Calculated properties

According to GGA-PBEsol, the (010) surface of ordered Zr$_{0.5}$Ti$_{0.5}$Si$_2$ (space group #38) (d$_{slab}$ = 3.6 Å) has a workfunction of 4.36 eV.
At the WC level, a (001)-oriented film of Co$_3$Pd$_2$ (t$_{film}$ ≈ 8 Å, surface ∥ parent {210}_cubic, outermost Pd → Ni) shows a workfunction of 4.57 eV.
According to r²SCAN+rVV10, a two-dimensional (2D) nanosheet of CuNi$_2$I$_6$ (space group #12) (2L) (remark: not the ground state) has a workfunction of 5.66 eV.
According to LDA, the (10$\bar{1}$0) surface of TiTaC$_2$ (space group #166) (d$_{slab}$ = 4.5 Å) has a workfunction of 4.19 eV.
According to GGA-PBEsol, a two-dimensional (2D) nanosheet of YCI has a workfunction of 4.44 eV.
According to PBE+D3(BJ), a two-dimensional (2D) nanosheet of ordered W$_{0.5}$Mo$_{0.5}$Te$_2$ (space group #6) (1-layer) has a workfunction of 4.40 eV.
According to rev-vdW-DF2, the (001) surface of FeB-type MnB (space group Pnma) (4.1 Å film) (remark: doubtful) has a workfunction of 5.10 eV.
At the GGA-PBE level, the (11$\bar{2}$0) surface of FePt$_2$Ni$_4$ (space group #166) (d$_{slab}$ = 4.0 Å) shows a workfunction of 4.76 eV.
At the PBE+rVV10L level, the (100) surface of RuNiGe2 (space group P21) (14.3 Å film) shows a workfunction of 4.48 eV.
At the GGA-PBEsol level, the (110) surface of MnFePdNi (space group #99) (d$_{slab}$ = 7.6 Å) shows a workfunction of 4.56 eV.
At the GGA-PBEsol level, a sheet of TaMoSe4 (space group Cm) (2 layers) shows a workfunction of 5.50 eV.
According to GGA-PBEsol, a Zr atom occupying a Hf lattice site (10-fold site) in a sheet of ordered HfTe$_{1.5}$S$_{1.5}$ (doped with 12.5% zirconium, biaxially strained in-plane by +1%) has a workfunction of 4.89 eV.
According to GGA-PBEsol, P substituting for S in a sheet of TiSnSSe3 (1 in 6) (remark: doubtful) has a workfunction of 5.88 eV.
At the GGA-PBE level, the (110) surface of WMoN (space group #10) (d$_{slab}$ = 4.9 Å) shows a workfunction of 4.61 eV.
At the GGA-PBEsol level, the (010) surface of ordered In$_{0.75}$Ga$_{0.25}$Te (space group #2) (d$_{slab}$ = 20.9 Å) shows a workfunction of 4.11 eV.
At the GGA-PBE level, the (010) surface of NbWMo (space group #42) (d$_{slab}$ = 4.6 Å) shows a workfunction of 4.47 eV.